TM gives orthorhombic PdSiTe [Pca2₁, #29] (remark: doubtful: the average over energy may be far from the value at the Fermi level itself, and can even change the other way) a density of states within about 0.4 eV of the Fermi level of 0.212 states/eV per atom.